Calculations on single In adatom on a free-standing pristine 1T-HfSe2 monolayer with RPBE on r2SCAN+rVV10 geometries (remark: the same calculation in r2SCAN+rVV10 missed its lab check; may not be converged) yield an energy relative to the free atom (at the transition state for passing through) of 2.93 eV.
Calculations on free-standing α-Ga2O3 in the corundum structure (R-3c, (0001) slab, thickness = 6 cation layers) (Miller indices referred to a 5.0 × 5.0 × 13.4 Å cell, 2 H2O adsorbed per 22 Å² surface cell on each side) with one-shot HSE06 on r2SCAN+rVV10 orbitals and geometries (remark: this method missed its lab check; some molecules are loosely bound and turn easily; sensitive to the arrangement of H; the k-mesh can miss a band edge) yield an ionisation energy (from the bulk band edge, mean of both faces) of 8.20 eV.
With r²SCAN, we obtain for Ti on Hf's site next to interstitial H in monoclinic HfO2 (P21/c) (charge +1) a Bader charge of O (mean over 2 atoms 3.0 Å from the defect's centre) of -1.31 e, a Bader charge of O (one atom 3.1 Å from the defect's centre) of -1.31 e, a Bader charge of Hf (one atom 3.2 Å from the defect's centre) of 2.65 e, a Bader charge of O (one atom 3.3 Å from the defect's centre) of -1.29 e, a Bader charge of Hf (one atom 3.4 Å from the defect's centre) of 2.64 e and a Bader charge of O (one atom 3.7 Å from the defect's centre) of -1.35 e.
With r²SCAN, we obtain for hexagonal wurtzite GaN ((0001)-oriented film, +1% biaxial strain) (remark: not checked against measurements) a static permittivity perpendicular to c (at fixed strain) of 9.92 and a static permittivity along c (at fixed strain) of 10.74.
With transition-state theory on r2SCAN+rVV10, we obtain for the reaction HfCp(NMe2)3 → C11H22HfN3* + H* (by C-H scission; HfCp(NMe2)3 = (cyclopentadienyl)tris(dimethylamido)hafnium) at a full inhibitor layer of aniline (bound by aniline → C6H6N* + ½ H2; 2.0 per nm²), less one molecule per cell, on clean W(110) (1.48 nm² periodic slab, gas held at 10 Pa) (remark: not checked against measurements; an unconfirmed saddle; with estimated vibrations) a log10 of the net rate per site in s⁻¹, ignoring competing reactions (150 °C) of 4.0, a log10 of the net rate per site in s⁻¹, ignoring competing reactions (250 °C) of 4.1 and a log10 of the net rate per site in s⁻¹, ignoring competing reactions (350 °C) of 4.0.
With r2SCAN + Landauer transport, we obtain for the CsCl-type RuAl(110) / 7.9 C atoms per nm² / CsCl-type RuAl(110) junction (listed from the bottom up, close-packed rows parallel) (remark: this method missed its lab check on sharp joins of pure metals; an idealized interface; it has moments that may be an artifact; a lower structure may exist) a specific resistance of 1.71 fΩ m², a mean electron reflection probability of 69.9 % and a Landauer conductance per area of 0.4082 ×10¹⁵ S/m².
Calculations on the reaction FeOBr2(g) + e⁻ → FeBr2⁺(g) + O⁻(g) + e⁻ with PBE0-D3(BJ)//ωB97X-D3(BJ) (remark: not checked against measurements) yield a thermochemical threshold energy at 0 K of 10.50 eV.
With r2SCAN with HSE06 band edges, we obtain for interstitial Ag in Si2ON2 (Cmc21) (remark: a lower state may be missing; less sure for a partly filled d or f shell; the carriers may be the host's own; the host's gap may be too narrow) a transition level above valence band (+1/-1) of 4.96 eV and a transition level below conduction band (+1/-1) of 1.65 eV.